At the r²SCAN level, the (001) surface of HfSeI [P42/mmc] shows an E_vac − E_VBM of 4.4 eV.